First-principles data

| compound | space group | system | theory | result |
|---|---|---|---|---|
| SnIr$_{2}$O$_{6}$ | Cmmm | - | r²SCAN+rVV10 | net moment 0.00 μB/atom |
| Ba$_{2}$BiGaO$_{6}$ | Fm-3m | - | r2SCAN meta-GGA | net moment 0.00 μB/atom |
| Re$_{2}$Ru$_{3}$Os$_{2}$Ir$_{5}$ | Amm2 | - | the RPA on the volume (on r²SCAN's orbitals) | volume by the RPA 14.06 Å³ per atom |
| RuRe$_{2}$O$_{6}$ | P321 | - | r2SCAN meta-GGA | shear modulus 149 GPa; Young's modulus 380 GPa |
| Au3P2 | Cmcm | no spin | r²SCAN+rVV10 | energy of formation -0.01 eV/atom |
| Sr$_{2}$SbF | Cmcm | - | PET-MAD, harmonic, on a structure that the potential relaxed and DFT didn't | lowest optical phonon at Γ (negative if imaginary) by a learned potential 53 cm⁻¹; highest phonon at Γ without the LO shift by a learned potential 288 cm⁻¹; lowest phonon among the waves that double the cell (negative if imaginary) by a learned potential 34 cm⁻¹; most imaginary phonon (negative, or 0 if there is none) by a learned potential 0 cm⁻¹; top of the phonon spectrum by a learned potential 314 cm⁻¹; mean phonon frequency by a learned potential 139 cm⁻¹ |
| YSnON | R3m | - | HSE06 hybrid DFT | theoretical least direct gap 2.65 eV; theoretical band gap with spin-orbit coupling 2.32 eV |
| ZnV4S8 | F-43m | - | r2SCAN meta-GGA | volume 17.9 Å³/atom |
| K$_{2}$HgSn | Cmcm | - | r²SCAN+rVV10 | volume 36.5 Å³/atom |
| Ti$_{2}$TaO$_{2}$N$_{3}$ | Cmcm | - | r²SCANh | theoretical least direct gap 2.16 eV; theoretical band gap with spin-orbit coupling 2.09 eV; density 6.20 g/cm³; energy above competing phases -7 meV/atom |
| MgInSi | P2$_{1}$/c | - | r2SCAN meta-GGA | energy of formation -0.04 eV/atom |
| CuPt-type In$_{0.5}$Ga$_{0.5}$P | - | - | r2SCAN meta-GGA | electronic permittivity by r2SCAN 9.71 |